Simulation summary

parallel bilayer of H-WTe2 on HfS2 midway between AbC AbA and AbC BcB stacking, stacking sequence read from the bottom up, capital letters denote anions, lattice-matched by strain; optB86b-vdW (remark: not checked against measurements; rough, as the gap is nearly or fully closed; sensitive to the choice of valence shells); energy relative to AbC AbA stacking: 20.89 meV per unit cell; spacing of the atomic planes bounding the van der Waals gap: 3.313 Å